DFT results

r2SCAN gives La$_{2}$AgAl (P4/mmm, no. 123) a volume-normalised absorption cross-section of a small spherical particle in water over 400–700 nm of 19 μm²/μm³ and a volume-normalised absorption cross-section of a small spherical particle in water over 700–1350 nm of 4.1 μm²/μm³.

r2SCAN gives V$_{4}$Mo$_{2}$Ru$_{3}$ (P$\bar{3}$m1, no. 164) a volume-normalised absorption cross-section of a small spherical particle in water over 400–700 nm of 8.0 μm²/μm³ and a volume-normalised absorption cross-section of a small spherical particle in water over 700–1350 nm of 2.8 μm²/μm³.

r2SCAN predicts that ScFePd$_{6}$ (P4/mmm, no. 123) has a volume-normalised absorption cross-section of a small spherical particle in water over 400–700 nm of 10 μm²/μm³ and a volume-normalised absorption cross-section of a small spherical particle in water over 700–1350 nm of 4.4 μm²/μm³.

r2SCAN gives Ni$_{5}$B$_{3}$ (I4/mcm, no. 140) a volume-normalised absorption cross-section of a small spherical particle in water over 400–700 nm of 22 μm²/μm³ and a volume-normalised absorption cross-section of a small spherical particle in water over 700–1350 nm of 4.1 μm²/μm³.